{"formula": "CuFeSc2O5", "sg": "P-6m2", "xc": "r2SCAN+U, without spin-orbit coupling, at 300 K", "conduction-band density of states effective mass [m0]": 3.92, "density of states effective mass of holes mdh [m0]": 8.06}